Simulation summary

Q: What does DFT-HSE06 give for a Si-on-Ga substitution in In2GaP2Sb (space group Imm2) (on 1 of 5 sublattice sites)?
A: The calculated largest spacing between adjacent energy levels near the Fermi level is 0.978 eV and the calculated electronic gap between occupied and empty levels is 0.000 eV.

Task: estimate the r²SCAN+rVV10 result for MoWSe6 (space group Amm2).
Answer: atomic volume 24 Å³ per atom

Task: estimate the DFT-r2SCAN result for BiAlO3 (001) (space group Pcca) (19.6 Å thick film).
Answer: ionization potential 5.9 eV

Q: What does DFT-PBEsol give for Ni3Ga2Al (110) (space group P4/mmm) (4.0 Å thick film)?
A: The surface energy γ is 1.5 J/m2.